unpassivated germanium (100) in the p(2×2) tilted-dimer structure, O atom (bonded to C, and to Ge of the surface; accepting an H bond from O) of intact adsorbed acetylacetone (enol), surface coverage 0.78 nm⁻²
functional: PBEsol ΔSCF on r2SCAN+rVV10 geometries
O 1s BE (vs. E_vac of the adsorbate-free surface, one-point calibration to experiment): 536.09 eV

second intermediate in the aqueous cleavage of the Si-Si bond of Si(OH)3-SiH2OH (a cluster model of silicon) by water, 3 further explicit waters, in pure water, associative path; at this point: adduct
functional: B3LYP-D4/C-PCM
interatomic distance r(Si-Si) for the bond to the departing group: 2.346 Å